Computed values

Ba2MgSe2F2 (space group P-4m2), on the lattice of Ba2CdSe2F2 / GGA-PBEsol / bulk modulus 46 GPa
RuAl2 (space group Fddd) / PET-OMat-S (machine-learned potential) / bulk modulus 164 GPa